DFT results

rhombohedral Sc4HfAl2(11-20) surface (space group No. 166), 9.6 Å slab; DFT (r2SCAN); calculated bandgap 0.0 eV
stannite Cu2CdSiTe4 (space group I-42m), Sn substituting for Cu, 1 in 8; hybrid DFT (HSE06); calculated largest gap near EF 0.260 eV; calculated E_LUMO − E_HOMO 0.000 eV
tetragonal Ga2PSb(110) surface (space group No. 122), 16.3 Å slab; PET-OMat-S (machine-learned potential); specific surface energy 0.5 J/m^2
monoclinic Cs2Rb4Au6SbAs3 (space group No. 6); hybrid DFT (HSE06) (remark: doubtful: it includes the strain energy of another functional's geometry); alloy formation enthalpy from the R-3m parent compounds CsRb2Au3Sb2 and CsRb2Au3As2 1.491 meV atom⁻¹
rhombohedral In3GaAl2N6 (space group No. 146), neutral antisite aluminum on the indium sublattice, 24 atoms per supercell, pure elements as reference; hybrid DFT (HSE06); formation enthalpy -3.4 eV
tetragonal Fe5Ga2Al (space group No. 139), tin atom occupying a gallium lattice site, dopant: Sn, 25%; DFT (r2SCAN); near-Fermi-level density of states (DOS, window half-width ≈ 0.4 eV) 0.804 states/eV per atom; spin polarization P close to the Fermi level -54.04 %; total magnetization of the cell 22.41 Bohr magnetons; largest atomic spin magnetic moment 2.684 Bohr magnetons
rhombohedral Ca4MgIn3 (space group No. 166), silver atom occupying a magnesium lattice site, 1-in-4 replacement; DFT (r2SCAN); near-Fermi-level density of states (DOS, window half-width ≈ 0.4 eV) 0.475 states/eV per atom
rhombohedral Fe3Ga2 (space group No. 166); PBEsol+SOC; magnetic moment per atom 1.2 μ_B/atom
orthorhombic CeAgSi2(100) surface (space group No. 63), 8.3 Å slab; PET-OMat-S (machine-learned potential); specific surface energy 1.2 J/m^2
monoclinic TiTa2Nb2(100) surface (space group No. 12), 6.7 Å slab; PET-OMat-S (machine-learned potential); specific surface energy 2.5 J/m^2
SrAgZnSi2 (space group I-4m2), (100) surface, 4.3 Å film; hybrid DFT (HSE06); calculated bandgap 0.0 eV
cubic ZrCuGa(110) surface (space group No. 216), 10.5 Å slab; hybrid DFT (HSE06); near-Fermi-level density of states (DOS, window half-width ≈ 0.2 eV) 0.352 states/eV per atom
orthorhombic Cs2Ag4BrCl5 (space group No. 38); SevenNet-l3i5 (machine-learned potential); B0 8 GPa
BaPd2Ga (space group R-3m); optPBE-vdW (remark: doubtful: it includes the strain energy of another functional's geometry); ΔEf -0.7 eV per atom
Mo3S5Te, selenium atom occupying a sulfur lattice site (site 3 of 5) in a sheet, 1-in-15 replacement; DFT-LDA; calculated largest gap near EF 1.374 eV; calculated E_LUMO − E_HOMO 1.374 eV
orthorhombic InB3P2As2 (space group No. 38), cadmium atom occupying an indium lattice site, dopant: Cd, 16.7%; hybrid DFT (HSE06); near-Fermi-level density of states (DOS, window half-width ≈ 0.4 eV) 0.052 states/eV per atom
tetragonal ErCoGa5 (space group No. 123), neutral cobalt vacancy, 28 atoms/cell; DFT (PBEsol) (remark: doubtful); near-Fermi-level density of states (DOS, window half-width ≈ 0.4 eV) 1.063 states/eV per atom
Sc2Zr2Ag (space group I4/mmm), (110) surface, 9.0 Å film; DFT (PBEsol); specific surface energy 1.4 J/m^2
orthorhombic NaCuF3 (space group No. 62); hybrid DFT (HSE06) (remark: doubtful: two programs disagree under PBEsol); magnetic moment per atom 0.2 μ_B/atom
Au2Al, slab cut parallel to the (001) plane, thickness ≈ 11 Å; DFT (PBEsol); unit cell dimension a 2.984 Å; unit cell dimension b 2.984 Å; mean nearest-neighbour (NN) spacing 2.654 Å
orthorhombic CoNi2B(110) surface (space group No. 63), 7.8 Å slab; hybrid DFT (HSE06); magnetic moment per atom 0.6 μ_B/atom
monoclinic In4S3Se3 (space group No. 8); DFT (r2SCAN); unit cell dimension a 13.42 Å; unit cell dimension b 4.071 Å; cell length c 11.49 Å
TaMnTe2, neutral Te vacancy (4-fold site) in a sheet, 32-atom cell; HSEsol (remark: doubtful: the k-mesh, or the interpolation on it, may be too coarse); total magnetization of the cell 19.97 Bohr magnetons
monoclinic Hf2ZrSnS8 (space group No. 12), ultrathin sheet, 1 monolayer; r2SCAN+D3(BJ); electron effective mass m* 0.39 mₑ
triclinic CuC4NH3I (space group No. 2), ultrathin sheet, number of layers: 2; mBEEF; ionization energy 4.6 eV
hexagonal Ru7Co3 (space group No. 187); GAM; near-Fermi-level density of states (DOS, window half-width ≈ 0.4 eV) 1.008 states/eV per atom; spin polarization P close to the Fermi level -10.80 %; largest atomic spin magnetic moment 1.658 Bohr magnetons
trigonal GaAlSeS (space group No. 164), ultrathin sheet, number of layers: 4; DFT (r2SCAN); electron affinity 4.4 eV
orthorhombic SnSi13 (space group No. 44), neutral native tin interstitial, 28-atom host supercell, Si-rich regime; PET-OMat-S (machine-learned potential); formation enthalpy 2.9 eV
Cd2TaNbO7 (space group Cm); SCAN; calculated bandgap 3.7 eV
Bi2O2Se (space group I4/mmm), Zn substituting for Bi, 1 in 10; MACE-MPA-0+D3(BJ) (machine-learned potential); substitution energy E_sub 1.1 eV
YHfNi2Al4 (space group Amm2), neutral Al-on-Hf antisite, 32-atom cell; GAM; near-Fermi-level density of states (DOS, window half-width ≈ 0.4 eV) 0.400 states/eV per atom
orthorhombic CoNiB2 (space group No. 26); PET-OMat-S (machine-learned potential); volume 8 Å^3/atom